Within the Bethe-Salpeter equation for an X-ray absorption spectrum (on r2SCAN's bands), LiOH (space group P213) is found to have a cross-section at the first peak of the O K edge by the Bethe-Salpeter equation of 1.437 Mb.